Computed values

[DD-RSH-CAM] cubic ordered InAs0.25P0.75 (No. 215), Te substituting for P (Te_P), chemically ordered alloy (remark: this method missed its lab check): highest stable charge state = 1 e, lower end of the stable charge-state range = 0.00 e
[r2SCAN+rVV10] bare (10-10) facet of hexagonal wurtzite ZnO, surface O atom (bonded to H and 3 Zn; level with the adsorbate-free surface's top heavy atom) beside reacted HF (split into F (on Zn) and H (on O)), adsorbate coverage of 0.75 per nm² (remark: other products may be lower): bond length d(O-H) = 0.97 Å, d_min(O–Zn) = 2.01 Å, max. O-Zn bond distance = 2.08 Å